Crystal  Symmetry  Method  Result
Al5Co4Cr  P4/mmm  r2SCAN meta-GGA  bulk modulus 150 GPa
BiIn2TeO8  Cmmm  r2SCAN meta-GGA  mean Bader basin volume (Bi) 15.8 Å³; mean Bader basin volume (In) 11.7 Å³; mean Bader basin volume (Te) 8.7 Å³; mean Bader basin volume (O) 13.7 Å³